{"formula": "bare, unpassivated (001) surface of the monoclinic polymorph of HfO2", "case": "Cl atom (bonded to 2 Hf of the surface) of reacted SiCl4 (split into Cl3Si (on Hf and O) and Cl (on Hf)), θ = 0.95 nm⁻²", "xc": "PBEsol ΔSCF on r2SCAN+rVV10 geometries", "remark": "not checked against measurements; the surface is metastable, as it has a lower form; includes a rearrangement of the slab; other products may be lower", "ΔBE(Cl 2p3/2) vs. Cl bonded to Si in SiCl4(g) [eV]": -1.98}
{"formula": "TiN(111), with a full layer of O in the places of the next N, and H on one O in three", "case": "Cl atom (bonded to Ta, and to Ti of the surface) of intact adsorbed TaCl5, coverage 1.08 per nm²", "xc": "RPBE ΔSCF on r2SCAN+rVV10 geometries", "remark": "not checked against measurements; an idealized termination; a bond of the surface opens", "ΔEB(Cl 2p3/2) + Φ(adsorbate-free surface), relative to the average over 5 Cl bonded to Ta in gaseous TaCl5 [eV]": -2.99}
{"formula": "Ir(111), with a quarter layer of O in fcc hollows (2×2)", "case": "Cl atom (bonded to Mo; Cl-Mo 2.26 Å; one of 2 alike) of intact adsorbed MoCl5, coverage 0.98 per nm²", "xc": "r2SCAN ΔSCF on r2SCAN+rVV10 geometries", "remark": "not checked against measurements; may be in another magnetic state; at best metastable, as a reacted form is lower; a bond of the surface opens", "Cl 2p3/2 BE shift (after adding the work function of the surface without adsorbates, reference: Cl attached to H in HCl vapor) [eV]": -4.46, "Cl 2p3/2 BE shift, initial-state part (adsorbate-free surface WF added, reference: Cl bonded to H in gas-phase HCl) [eV]": 0.18, "Cl 2p3/2 BE shift due to final-state effects, referenced to Cl bound to H in HCl vapor (WF of the adsorbate-free surface added to the BE) [eV]": -4.64}
{"formula": "adsorbate-free Rh(111)", "case": "Cl atom (in Cl2MoO; bonded to Mo, and to Rh of the surface) of reacted MoOCl4 (split into Cl2MoO (on Rh) and 2 × Cl (on Rh)), θ = 1.01 nm⁻²", "xc": "PBEsol ΔSCF on r2SCAN+rVV10 geometries", "remark": "not checked against measurements; other products may be lower", "Cl 2p3/2 BE shift (after adding the work function of the surface without adsorbates, reference: Cl attached to Mo in MoOCl4 vapor) [eV]": -1.74}
{"formula": "fluorinated wurtzite-phase ZnO(10-10) carrying 11.9 F/nm²", "case": "Cl atom (in Cl3Zr; bonded to Zr, and to Zn of the surface) of reacted ZrCl4 (split into Cl3F2Zr (with F2 from the slab, on O and Zn) and Cl (on Zn)), θ = 0.75 nm⁻²", "xc": "r2SCAN ΔSCF on r2SCAN+rVV10 geometries", "remark": "not checked against measurements; the surface is metastable, as it has a lower form; other products may be lower", "ΔBE(Cl 2p3/2) vs. Cl bonded to Zr in ZrCl4(g) [eV]": -0.02, "initial-state component of the Cl 2p3/2 binding energy shift with respect to Cl bound to Zr in gaseous ZrCl4 [eV]": 1.18, "screening contribution to the Cl 2p3/2 binding energy shift with respect to Cl bound to Zr in gaseous ZrCl4 [eV]": -1.20}
{"formula": "hydroxylated α-Al2O3(0001) termination with 15.3 μ-OH/nm²", "case": "Cl atom (bonded to 2 Al; accepting an H bond from O) of intact adsorbed Al2Cl6, θ = 0.73 nm⁻²", "xc": "PBEsol ΔSCF on r2SCAN+rVV10 geometries", "remark": "not checked against measurements; partly dissociated, with a bond stretched by over 18%", "ΔBE(Cl 2p3/2) vs. gas-phase Al2Cl6 (reference Cl bonded to 2 Al) [eV]": -4.25}
{"formula": "clean (101) face of TiO2 in the anatase structure", "case": "Cl atom (bonded to Ta, and to Ti of the surface; one of 2 alike) of intact adsorbed TaCl5, θ = 0.86 nm⁻²", "xc": "PBEsol ΔSCF on r2SCAN+rVV10 geometries", "remark": "not checked against measurements", "EB(Cl 2p3/2) minus mean EB of the 5 Cl bonded to Ta in gaseous TaCl5 [eV]": -2.01}
{"formula": "bare, unpassivated (-111) surface of the monoclinic polymorph of ZrO2", "case": "Cl atom (bonded to Mo, and to Zr of the surface; Cl-Mo 2.70 Å, Cl-surface Zr 2.56 Å) of intact adsorbed MoOCl4, θ = 0.75 nm⁻²", "xc": "HSE06 ΔSCF on r2SCAN+rVV10 geometries", "remark": "not checked against measurements; partly dissociated, with a bond stretched by over 18%", "ΔBE(Cl 2p3/2) vs. Cl bonded to Mo in MoOCl4(g) [eV]": -2.54}
{"formula": "bare CoSi2(111), ending in a Si-Co-Si trilayer", "case": "Cl atom (bonded to Ta; Cl-Ta 2.28 Å; one of 2 alike) of intact adsorbed TaCl5, coverage 0.91 per nm²", "xc": "RPBE ΔSCF on r2SCAN+rVV10 geometries", "remark": "not checked against measurements; at best metastable, as a reacted form is lower", "ΔEB(Cl 2p3/2) + Φ(adsorbate-free surface), relative to the average over 5 Cl bonded to Ta in gaseous TaCl5 [eV]": -2.32}
{"formula": "bare NiSi (010) substrate (Pnma axes, b < a, c)", "case": "Cl atom (bonded to Al, and to Si of the surface) of intact adsorbed AlMeCl2, θ = 0.89 nm⁻²", "xc": "PBEsol ΔSCF on r2SCAN+rVV10 geometries", "remark": "not checked against measurements; the thin slab distorts; the surface is metastable, as it has a lower form; at best metastable, as a reacted form is lower", "core-level Cl 2p3/2 binding-energy shift (relative to Cl bonded to Al in gaseous AlMeCl2, after adding the adsorbate-free surface's work function) [eV]": -1.70}
{"formula": "amorphous InGaZnO4 with 6.9 OH per nm²", "case": "Cl atom (in Cl2Si; bonded to Si; one of 2 alike) of the adsorbed product of the step O-H* + O-SiCl3* → (O)2SiCl2* + HCl (earlier: SiCl4 binds at O-H and loses Cl as HCl), coverage 0.86 per nm²", "xc": "HSE06 ΔSCF on r2SCAN+rVV10 geometries", "remark": "not checked against measurements; one small patch, and a learned potential made the glass; the surface is metastable, as it has a lower form; the product may have lower forms", "ΔBE(Cl 2p3/2) vs. Cl bonded to Si in SiCl4(g) [eV]": -1.83}
{"formula": "Ge(111), with one H on each top Ge atom", "case": "Cl atom (in ClMoO2; bonded to Mo) of the adsorbed product of the step Ge-H* + MoO2Cl2 → Ge-MoO2Cl* + HCl, coverage 0.80 per nm²", "xc": "HSE06 ΔSCF on r2SCAN+rVV10 geometries", "remark": "not checked against measurements; the product may have lower forms; less sure, as electrons probably drifted into a level that the hole pulls down", "ΔBE(Cl 2p3/2) vs. Cl bonded to Mo in MoO2Cl2(g) [eV]": -2.52}
{"formula": "bare Cu2O (111) substrate", "case": "Cl atom (bonded to Si, and to Cu of the surface) of intact adsorbed SiMe3Cl, θ = 0.81 nm⁻²", "xc": "HSE06 ΔSCF on r2SCAN+rVV10 geometries", "remark": "not checked against measurements; another termination may be more stable; the surface is metastable, as it has a lower form; includes a rearrangement of the slab; at best metastable, as a reacted form is lower", "Cl 2p3/2 binding energy shift relative to Cl bonded to Si in gas-phase trimethylchlorosilane [eV]": 0.33}
{"formula": "adsorbate-free W(110)", "case": "Cl atom (bonded to 3 W of the surface; one of 2 alike) of the adsorbed product of the step WCl4* → WCl3* + Cl* (earlier: WCl5 dissociates at its bond to Cl), θ = 0.88 nm⁻²", "xc": "RPBE ΔSCF on r2SCAN+rVV10 geometries", "remark": "not checked against measurements; the product may have lower forms", "Cl 2p3/2 BE shift (after adding the work function of the surface without adsorbates, reference: Cl attached to H in HCl vapor) [eV]": -3.09}
{"formula": "bare RuAl (110) substrate", "case": "Cl atom (in Cl3Nb; bonded to Nb; Cl-Nb 2.33 Å) of reacted NbCl5 (split into Cl3Nb (on Al and Ru) and 2 × Cl (on Al and Ru)), θ = 1.00 nm⁻²", "xc": "r2SCAN ΔSCF on r2SCAN+rVV10 geometries", "remark": "not checked against measurements; other products may be lower", "ΔEB(Cl 2p3/2) + Φ(adsorbate-free surface), relative to the average over 5 Cl bonded to Nb in gaseous NbCl5 [eV]": -2.45, "initial-state part of the Cl 2p3/2 shift (relative to Cl bonded to Nb in gaseous NbCl5, a mean over 5 such atoms, after adding the adsorbate-free surface's work function) [eV]": -0.27, "final-state (screening) part of the Cl 2p3/2 shift (relative to Cl bonded to Nb in gaseous NbCl5, a mean over 5 such atoms, after adding the adsorbate-free surface's work function) [eV]": -2.18}
{"formula": "hydroxylated β-Ga2O3(010) surface with 5.8 terminal and 5.8 bridging OH groups per nm²", "case": "Cl atom (in AlCl2; bonded to Al, and to Ga of the surface; accepting an H bond from O) of the adsorbed product of the step O-H* + AlCl3 → O-AlCl2* + HCl, θ = 0.73 nm⁻²", "xc": "HSE06 ΔSCF on r2SCAN+rVV10 geometries", "remark": "not checked against measurements; the product may have lower forms", "ΔBE(Cl 2p3/2) vs. Cl bonded to Al in AlCl3(g) [eV]": -2.42}